At the ωB97X-D3(BJ) level, gaseous n-C3F7⁺ (singlet, cation of: heptafluoropropyl radical) shows a lowest F Hirshfeld atomic charge of -0.03 e, a maximum Hirshfeld atomic charge q_max(F) of 0.14 e, a lowest C Hirshfeld atomic charge of 0.15 e and a maximum Hirshfeld atomic charge q_max(C) of 0.41 e.
According to ωB97X-D3(BJ), gaseous CHF2CF2⁻ (singlet, anion of: 1,1,2,2-tetrafluoroethyl radical) has a lowest F Hirshfeld atomic charge of -0.22 e, a maximum Hirshfeld atomic charge q_max(F) of -0.15 e, a net Hirshfeld charge on the carbon atom carrying no hydrogen atoms of -0.29 e and a stockholder (Hirshfeld) charge on the CH group of 0.02 e.
According to ωB97X-D3(BJ), gaseous C3F8⁺ (doublet, cation of: octafluoropropane) has a lowest F Hirshfeld atomic charge of -0.02 e, a maximum Hirshfeld atomic charge q_max(F) of 0.06 e, a lowest C Hirshfeld atomic charge of 0.20 e, a maximum Hirshfeld atomic charge q_max(C) of 0.34 e, a lowest Hirshfeld spin population on a single F atom of 0.00 and a maximum Hirshfeld spin population ρ_s(F) of 0.10.
At the ωB97X-D3(BJ) level, gaseous CF3CH2CHF2 (name: 1,1,1,3,3-pentafluoropropane) shows a lowest F Hirshfeld atomic charge of -0.09 e, a maximum Hirshfeld atomic charge q_max(F) of -0.07 e, a stockholder (Hirshfeld) charge on the CH group of 0.18 e, a stockholder (Hirshfeld) charge on the CH₂ group of 0.04 e and a net Hirshfeld charge on the carbon atom carrying no hydrogen atoms of 0.21 e.
According to ωB97X-D3(BJ), gaseous c-C4F7⁺ (singlet, cation of: heptafluorocyclobutyl radical) has a lowest F Hirshfeld atomic charge of -0.01 e, a maximum Hirshfeld atomic charge q_max(F) of 0.18 e, a lowest C Hirshfeld atomic charge of 0.14 e and a maximum Hirshfeld atomic charge q_max(C) of 0.33 e.
At the ωB97X-D3(BJ) level, gaseous i-C3F7 (name: heptafluoroisopropyl radical) shows a lowest F Hirshfeld atomic charge of -0.07 e, a maximum Hirshfeld atomic charge q_max(F) of -0.02 e, a lowest C Hirshfeld atomic charge of 0.02 e, a maximum Hirshfeld atomic charge q_max(C) of 0.20 e, a lowest Hirshfeld spin population on a single F atom of 0.01 and a maximum Hirshfeld spin population ρ_s(F) of 0.14.
At the ωB97X-D3(BJ) level, gaseous CF3CHFCF3⁻ (doublet, much stretched, anion of: 1,1,1,2,3,3,3-heptafluoropropane) shows a lowest F Hirshfeld atomic charge of -0.49 e, a maximum Hirshfeld atomic charge q_max(F) of -0.10 e, a lowest Hirshfeld spin population on a single F atom of 0.01 and a maximum Hirshfeld spin population ρ_s(F) of 0.30.